DFT results

Compound  Symmetry  Case  Method  Remark  Result
LaSe3Y  Pnma  -  r2SCAN  -  rigidity modulus 32 GPa; Young modulus 82 GPa
ordered Mg0.5Cd0.25Zn0.25S  I-42m  (102) surface  RPBE  -  RPBE adsorption energy of H 1.37 eV
Ge2O6Zr  P42/mnm  -  r2SCAN+rVV10  -  volume 10.4 A^3/atom
Cs3I9P2  P-3m1  -  G0W0 with spin-orbit coupling  -  theoretical electronic band gap 1.76 eV
GdBO3  C2/c  ion: O, by: vacancy, directions: 1  a search for hops corrected in HSE06 (with a learned potential, which alone relaxed some or all structures)  here with no correction for the supercell's size  activation energy for oxygen migration by the vacancy mechanism along the most favourable path, calculated with HSE06 2.08 eV
Cu2HgSiS4  Pmn21  -  HSE06  -  theoretical minimum direct band gap 1.64 eV; theoretical Eg^SOC 1.64 eV
AuBa2O4Sc  P4/mmm  -  r2SCAN  -  crystallographic density Dx 6.79 g/cc; decomposition energy ΔEd (compound minus competing phases) -41 meV per atom; cohesive energy of the solid 5.61 eV atom⁻¹
Mg4HfN4  P-1  -  r2SCAN  -  rigidity modulus 62 GPa; Young modulus 157 GPa